Simulation summary

InGaO3 in Cm, #8, -1.2% [010] uniaxial strain / HSE03 / calculated band gap: 2.54 eV; vs measured: unstrained InGaO3 (β-Ga2O3 type, C2/m): band gap = 3.3 eV (approximate)